Simulation summary

compound	symmetry	functional	absorption cross section per unit volume of a small sphere in water from 400 to 700 nm [μm²/μm³]	absorption cross section per unit volume of a small sphere in water from 700 to 1350 nm [μm²/μm³]
ScFe₂Si₂	I4/mmm, #139	r2SCAN	17	6.2